amorphous 39.2B2O3·27.5Al2O3·33.3SiO2 by r2SCAN+rVV10 (remark: a learned potential made the glass; this method failed its lab check; its conductivities tend to be low) -> Allen-Feldman thermal conductivity at 100 K 0.364 W/mK, Allen-Feldman thermal conductivity at 150 K 0.512 W/mK, Allen-Feldman thermal conductivity at 200 K 0.621 W/mK, Allen-Feldman thermal conductivity at 250 K 0.702 W/mK, Allen-Feldman thermal conductivity at 400 K 0.852 W/mK, Allen-Feldman thermal conductivity at 500 K 0.909 W/mK